{"formula": "Si-terminated fluorite NiSi2(111) with one adsorbed C atom per cell", "case": "cut with its top layer 0.78 Å above the next (Ni) layer, 151 Å² surface cell", "xc": "r²SCAN", "mean length of the Ni–C bonds joining the added atoms to the substrate [angstrom]": 2.02, "mean length of the Si–C bonds joining the added atoms to the substrate [angstrom]": 1.96}